DFT results

According to HSE06 on r²SCAN geometries, an O atom (bonded to 3 Ga; 2.63 Å from the defect) at an O vacancy holding one H (charge -1; as H on metal; the missing O was bonded to 1 In and 2 Ga; nearest metals Ga at 1.8 Å, In at 2.1 Å, Ga at 2.1 Å, Ga at 3.4 Å and Ga at 3.6 Å) in amorphous oxide of In and Ga in the atomic ratio 1:5 (remark: such values missed their lab check; a learned potential made the glass; metals trap two of the electrons, and in HSE06 such forms are almost never as stable as charge +1) has a nuclear quadrupole coupling constant C_Q of ¹⁷O of 4.51 MHz.
According to LAK on r²SCAN geometries, an O atom (bonded to 3 In and 1 Zn at 2.11 to 2.39 Å) in amorphous oxide of In and Zn in the atomic ratio 2:1 (quenched structure 7, no defects) (remark: such values missed their lab check; a learned potential made the glass) has a nuclear quadrupole coupling constant C_Q of ¹⁷O of 2.66 MHz.